Calculated properties

When Ta3V2Si (space group Cmmm) is calculated with OFR2, the density of states within about 0.4 eV of the Fermi energy is 0.972 states/eV per atom.

We ran optB86b-vdW on FeNi3B2 (space group Fmm2) and found that its magnetic moment per atom is 0.29 μB/atom.